Simulation summary

1. Lu2S2Te (space group Immm): DFT (PBEsol) minimum optical phonon frequency ω_min at the Γ point (imaginary modes negative) 34.73 cm^-1, mean electronic dielectric constant ε∞ 7.848, zero-frequency electronic refractive index (directional average) 2.801
2. AlCa2Sr (space group No. 123): DFT (PBEsol) elastic stiffness coefficient c13 15.53 GPa, elastic stiffness coefficient c33 33.81 GPa, elastic stiffness coefficient c44 15.79 GPa, ħω_p (directional average) 3.703 eV, bare in-plane plasma frequency ωp,ab 3.563 eV, free-carrier plasma energy in the c direction 3.969 eV